| Crystal | System | Functional | Remark | Indium-115 quadrupolar coupling C_Q [MHz] | Quadrupolar asymmetry |
|---|---|---|---|---|---|
| amorphous InGaZnO4 of low density (5.24 g/cm³) | In atom (with a share of the trapped electrons; neighbours O at 2.10, 2.12 and 2.19 Å; nearest metal Zn at 2.53 Å; 1.8 Å from the defect) at an O vacancy (charge 0; the missing O was bonded to 2 In and 1 Zn; nearest metals In at 1.8 Å, Zn at 2.1 Å, In at 2.5 Å, Ga at 3.1 Å and Ga at 3.6 Å) | HSE06 on r2SCAN geometries | such values missed their lab check, which had only other elements; a learned potential made the glass | 354 | 0.89 |